RPBE gives the (212) face of Co5Ir2Pd8 (P-1) (slab: large) an E_ads(H) from RPBE of -0.46 eV, an OH adsorption energy (RPBE) of 0.04 eV and a ΔE_H* − ΔE_OH* from RPBE of -0.50 eV.
RPBE gives the (110) face of LiMg2Pd (Fm-3m) an E_ads(H) from RPBE of -0.22 eV, a CO adsorption energy (RPBE) of -0.73 eV and a ΔE_H* − ΔE_CO* from RPBE of 0.51 eV.
RPBE predicts that the (0001) face of Pt3B (P6322) has an E_ads(H) from RPBE of -0.38 eV.
RPBE predicts that the (001) face of TcCu49Ge6 (Pmm2) has an E_ads(H) from RPBE of -0.29 eV, an OH adsorption energy (RPBE) of -0.51 eV and a ΔE_H* − ΔE_OH* from RPBE of 0.22 eV.
RPBE predicts that the (001) face of MoGeSi (P4/nmm) (slab: large) has an E_ads(H) from RPBE of 0.15 eV, an E_ads(S) from RPBE of -0.60 eV and a RPBE adsorption energy of H relative to that of S of 0.75 eV.
RPBE gives the (151) face of Pt3Cu6Ge (Cmmm) an E_ads(H) from RPBE of -0.34 eV.
RPBE gives the (112) face of CoCuZn2Sb2 (I-42d) (remark: relaxed again to a volume 9% larger than its try's) an E_ads(H) from RPBE of -0.31 eV.
RPBE gives the (101) face of YCu4P2 (P42/mnm) an E_ads(H) from RPBE of -0.30 eV, a CH3 adsorption energy (RPBE) of 0.68 eV and a ΔE_H* − ΔE_CH3* from RPBE of -0.97 eV.
RPBE predicts that the (112) surface of YNiSn3 (I4/mmm) has an E_ads(H) from RPBE of -0.13 eV, a CH3 adsorption energy (RPBE) of 0.77 eV and a ΔE_H* − ΔE_CH3* from RPBE of -0.90 eV.
RPBE gives the (01-12) face of YAl2Ge2 (P-3m1) (slab: large) an E_ads(H) from RPBE of -0.30 eV, an E_ads(N) from RPBE of -0.47 eV and a RPBE adsorption energy of H relative to that of N of 0.16 eV.
RPBE predicts that the (101) face of Mn3Pt4Al (I4/mmm) has an E_ads(H) from RPBE of -0.28 eV, an OH adsorption energy (RPBE) of -0.39 eV and a ΔE_H* − ΔE_OH* from RPBE of 0.11 eV.
RPBE gives half-Heusler MgPdSb (F-43m) (slab: large) an E_ads(H) from RPBE of 0.02 eV, a CO adsorption energy (RPBE) of -0.74 eV and a ΔE_H* − ΔE_CO* from RPBE of 0.76 eV.